According to B3LYP-D4/C-PCM with no outer waters, aqueous-phase [Y(HSO4)(H2O)8]2+ (tricapped trigonal prismatic, singlet, ligand bound by 1 sulfuryl O, protonated at sulfuryl O; ligand, in any protonation state: sulfate) has a maximum harmonic frequency ω_max of 3838 cm-1.
According to B3LYP-D4/C-PCM with no outer waters, [Au(C2H3O2)(OH)(H2O)2]⁺(aq) (square planar, singlet, ligand bound by 1 carboxyl O; ligand, in any protonation state: acetate) has a maximum harmonic frequency ω_max of 3734 cm-1.